Simulation summary

Task: estimate the HSE06-D3//r2SCAN+rVV10 result for SF4 precursor or reactant on an unpassivated α-Al2O3(0001) surface (coverage 0.73 per nm², reacted: split into SF3 (on O) and F (on Al), 1 S-F bond opened) (remark: not checked against measurements; other products may be lower).
Answer: E_ads for reactive adsorption from the gas phase (negative if exothermic) -1.94 eV

Task: estimate the rev-vdW-DF2 result for SiBr4 on p(2×2)-O/Ru(0001), 0.25 ML O in hcp hollows (coverage 0.99 per nm², reacted: split into SiBr2 (on O and Ru) and 2 × Br (on Ru), 2 Br-Si bonds opened) (remark: not checked against measurements; other products may be lower).
Answer: E_ads for reactive adsorption from the gas phase (negative if exothermic) -3.69 eV

Task: estimate the ωB97M-V//r2SCAN+rVV10 result for acetic acid adsorbed on bare AlN(10-10) (coverage 1.08 per nm², reacted: split into C2H3O2 (on Al) and H (on N), 1 O-H bond opened) (remark: not checked against measurements; other products may be lower).
Answer: E_ads for reactive adsorption from the gas phase (negative if exothermic) -4.75 eV

Q: What does r2SCAN+rVV10 give for MeSO3H adsorbed on bare Co(0001) (coverage 1.19 per nm², reacted: split into CH3SO2 (on Co) and OH (on Co), 1 S-O bond opened) (remark: this method missed its lab check; other products may be lower)?
A: The E_ads for reactive adsorption from the gas phase (negative if exothermic) is -2.61 eV.

Q: What does ωB97M-V//r2SCAN+rVV10 give for MoF6 adsorbed on bare β-Ga2O3(010) (coverage 0.73 per nm², reacted: split into MoF4 (on Ga and O) and 2 × F (on Ga), 2 Mo-F bonds opened) (remark: not checked against measurements; the surface is metastable, as it has a lower form; other products may be lower)?
A: The E_ads for reactive adsorption from the gas phase (negative if exothermic) is -5.18 eV.

Task: estimate the ωB97M-V//r2SCAN+rVV10 result for tBuCOOH adsorbed on α-cristobalite SiO2(101) with 2.4 OSiMe3 and 2.4 OH per nm² (coverage 0.61 per nm², reacted: C6H13O2 (with CH3 from the surface, on Si)) (remark: not checked against measurements; one of several forms of this termination; other products may be lower).
Answer: E_ads for reactive adsorption from the gas phase (negative if exothermic) -1.47 eV

Task: estimate the ωB97M-V//r2SCAN+rVV10 result for HCl adsorbed on bare Si(100), with buckled dimers (p(2×2)) (coverage 0.85 per nm², reacted: split into Cl (on Si) and H (on Si), 1 Cl-H bond opened) (remark: the same calculation in r2SCAN+rVV10 missed its lab check; other products may be lower).
Answer: E_ads for reactive adsorption from the gas phase (negative if exothermic) -3.02 eV

Task: estimate the RPBE-D3//r2SCAN+rVV10 result for HCOOH adsorbed on hydroxylated monoclinic HfO2(-111), with 2.3 terminal OH, 2.3 bridging OH and 2.3 H2O per nm² (coverage 0.76 per nm², reacted: split into CHO2 (on Hf) and H (on O), 1 O-H bond opened) (remark: not checked against measurements; other products may be lower).
Answer: E_ads for reactive adsorption from the gas phase (negative if exothermic) -1.25 eV

Task: estimate the RPBE-D3//r2SCAN+rVV10 result for tBuNH2 adsorbed on hydroxylated anatase TiO2(001), with 4.7 terminal OH per nm² (coverage 0.78 per nm², reacted: C4H12N (with H from the surface, unbound)) (remark: not checked against measurements; the real surface's reconstruction is left out; other products may be lower).
Answer: E_ads for reactive adsorption from the gas phase (negative if exothermic) -1.37 eV

Task: estimate the HSE06-D3//r2SCAN+rVV10 result for hexafluoroacetylacetone (enol) adsorbed on amorphous InGaZnO4 with 6.9 OH per nm² (coverage 0.86 per nm², reacted: split into C5HO2F6 (on Ga) and H (on O), 1 O-H bond opened) (remark: not checked against measurements; one small patch, and a learned potential made the glass; the surface is metastable, as it has a lower form; other products may be lower).
Answer: E_ads for reactive adsorption from the gas phase (negative if exothermic) -1.68 eV

Task: estimate the ωB97M-V//r2SCAN+rVV10 result for CO adsorbed on the (0001) face of β-Si3N4 carrying 6.0 × 10¹⁴ cm⁻² NH2 and 6.0 × 10¹⁴ cm⁻² NH (coverage 0.67 per nm², reacted: CH2NO (with NH2 from the surface, on Si)) (remark: not checked against measurements; other products may be lower).
Answer: E_ads for reactive adsorption from the gas phase (negative if exothermic) 0.12 eV

Q: What does RPBE-D3//r2SCAN+rVV10 give for Hf(NMe2)4 adsorbed on Ge(100)-(2×1), with one Cl on each dimer atom (coverage 0.78 per nm², reacted: HfC8H24N4Cl (with Cl from the surface, on Ge)) (remark: not checked against measurements; other products may be lower)?
A: The E_ads for reactive adsorption from the gas phase (negative if exothermic) is -0.84 eV.

Q: What does RPBE-D3//r2SCAN+rVV10 give for SF6 adsorbed on Si0.5Ge0.5(100)-(2×1), with one H on each dimer atom (coverage 0.82 per nm², reacted: split into SF4 (unbound) and 2 × F (on Si), 2 S-F bonds opened) (remark: not checked against measurements; one random arrangement of the alloy; other products may be lower)?
A: The E_ads for reactive adsorption from the gas phase (negative if exothermic) is -3.95 eV.

Q: What does RPBE-D3//r2SCAN+rVV10 give for AlMe2(OiPr) adsorbed on bare rutile SnO2(110) (coverage 0.78 per nm², reacted: split into AlC4H10O (on O and Sn) and CH3 (on O), 1 Al-C bond opened) (remark: not checked against measurements; electrons probably enter the slab's conduction band, so it's sensitive to the cell and method; depends on the slab's thickness; counts from the monomer, though the vapour can be largely dimers; other products may be lower)?
A: The E_ads for reactive adsorption from the gas phase (negative if exothermic) is -3.97 eV.

Q: What does vdW-DF2 give for ethanol on the clean Ti(0001) surface (coverage 0.84 per nm², reacted: split into C2H5O (on Ti) and H (on Ti), 1 O-H bond opened) (remark: the same calculation in r2SCAN+rVV10 missed its lab check; other products may be lower)?
A: The E_ads for reactive adsorption from the gas phase (negative if exothermic) is -3.58 eV.

Task: estimate the rev-vdW-DF2 result for O3 on an otherwise clean Ir(111) surface (coverage 0.98 per nm², reacted: split into O2 (on Ir) and O (on Ir), 1 O-O bond opened) (remark: the same calculation in r2SCAN+rVV10 missed its lab check; other products may be lower).
Answer: E_ads for reactive adsorption from the gas phase (negative if exothermic) -4.56 eV